Computed values

According to r²SCAN+rVV10, the band of the O-H stretch of hydrogen-bonded OH bonded to Si (one mode per cell) at the reacting site before the step O-HfCl3* + tBuOH → O-HfCl2(OtBu)* + HCl (earlier: HfCl4 binds at O-H and loses Cl as HCl) on low-cristobalite SiO$_2$(101) (single-silanol coverage: 4.9 nm⁻²) (1.6 nm² per periodic cell) (remark: not checked against measurements) has an infrared intensity (per cell, field normal to the surface) of 110 km/mol.